1. Hf2CAs (space group P6_3/mmc, No. 194): LDA (VWN) near-Fermi-level density of states (DOS, window half-width ≈ 0.2 eV) 0.506 states/eV per atom
2. HfNb (space group Fd-3m): PBEsol near-Fermi-level density of states (DOS, window half-width ≈ 0.2 eV) 1.623 states/eV per atom, average band velocity magnitude at EF 4.296 10⁵ m/s, direction-averaged Drude plasma frequency 7.059 eV, direction-averaged ρλ 4.973 10⁻¹⁶ Ω m²
3. Cu2Ag5 (space group C2/m, No. 12), on the lattice of Pt2Ag5: HSE06 near-Fermi-level density of states (DOS, window half-width ≈ 0.2 eV) 0.228 states/eV per atom
4. MnFe2Si (space group Fm-3m, No. 225), -1.5% uniaxial strain along [001]: MS0 near-Fermi-level density of states (DOS, window half-width ≈ 0.2 eV) 0.364 states/eV per atom, average band velocity magnitude at EF 2.148 10⁵ m/s, spin polarization ratio near the Fermi energy 99.97 %, largest local magnetic moment (spin contribution) 2.556 μB, strain-induced change in total energy -26.31 meV/atom, σ_uniaxial (tensile > 0) 2.384 GPa
5. Ti3Ta3Si4 (space group Amm2, No. 38): HISS near-Fermi-level density of states (DOS, window half-width ≈ 0.2 eV) 0.240 states/eV per atom
6. CdSnGe2P4 (space group I-4, No. 82): r²SCAN near-Fermi-level density of states (DOS, window half-width ≈ 0.2 eV) 0.291 states/eV per atom
7. PtAu3 (space group Pmm2, No. 25): LDA near-Fermi-level density of states (DOS, window half-width ≈ 0.2 eV) 0.423 states/eV per atom, average band velocity magnitude at EF 7.570 10⁵ m/s
8. AuCu2Sn (space group I-4m2): LDA near-Fermi-level density of states (DOS, window half-width ≈ 0.2 eV) 0.263 states/eV per atom, direction-averaged Drude plasma frequency 6.812 eV, ωp (basal plane) 7.104 eV, Drude plasma energy ħω_p along the c axis 6.188 eV, direction-averaged ρλ 10.76 10⁻¹⁶ Ω m², basal-plane ρλ 10.22 10⁻¹⁶ Ω m²
9. Mg6Ga2N (space group Fm-3m, No. 225): LDA near-Fermi-level density of states (DOS, window half-width ≈ 0.2 eV) 0.427 states/eV per atom
10. CaY2Te3 (space group P-3m1, No. 164): HSE06 near-Fermi-level density of states (DOS, window half-width ≈ 0.2 eV) 0.282 states/eV per atom
11. SnPb3C2Ge2 (space group Pmm2, No. 25), -1.6% biaxial strain in the (001) plane: HSE06 near-Fermi-level density of states (DOS, window half-width ≈ 0.2 eV) 0.211 states/eV per atom, strain-induced change in total energy 4.323 meV/atom, average in-plane normal stress (+ tensile, − compressive) -1.858 GPa
12. LaAuGa3 (space group I4mm, No. 107): r²SCAN near-Fermi-level density of states (DOS, window half-width ≈ 0.2 eV) 0.265 states/eV per atom, direction-averaged Drude plasma frequency 4.248 eV, ωp (basal plane) 4.352 eV, Drude plasma energy ħω_p along the c axis 4.031 eV, direction-averaged ρλ 21.42 10⁻¹⁶ Ω m², basal-plane ρλ 20.37 10⁻¹⁶ Ω m²
13. Be5Zr (space group P6/mmm, No. 191): PBEsol near-Fermi-level density of states (DOS, window half-width ≈ 0.2 eV) 0.289 states/eV per atom, Voigt–Reuss–Hill shear modulus 113.5 GPa, modulus of elasticity (Hill average) 263.8 GPa, C11 248.0 GPa, C12 89.75 GPa, C13 54.98 GPa
14. MgZr2In (space group Fm-3m, No. 225): SCAN near-Fermi-level density of states (DOS, window half-width ≈ 0.2 eV) 0.806 states/eV per atom, average band velocity magnitude at EF 2.982 10⁵ m/s
15. Ag3Zn (space group Pm-3m, No. 221): r²SCAN near-Fermi-level density of states (DOS, window half-width ≈ 0.2 eV) 0.257 states/eV per atom, average band velocity magnitude at EF 12.51 10⁵ m/s, direction-averaged Drude plasma frequency 8.525 eV, direction-averaged ρλ 9.061 10⁻¹⁶ Ω m²
16. Sr2Cu (space group I4/mmm, No. 139): PBEsol (remark: doubtful) near-Fermi-level density of states (DOS, window half-width ≈ 0.2 eV) 0.962 states/eV per atom, average band velocity magnitude at EF 3.936 10⁵ m/s